Simulation summary

At the PBEsol level, Ti3MoRu3Co (P4mm, No. 99) (+1% isotropic strain within the (100) plane) shows a lattice constant c of 12.36 angstrom, a crystallographic density D_x of 8.909 g/cm3, a mean nearest-neighbour distance of 2.608 angstrom, a minimum first-shell coordination distance d_min of Ru of 2.621 angstrom, a longest Ru–X distance (X = first-shell neighbor) of 3.259 angstrom and a (100) out-of-plane strain of -0.826 %.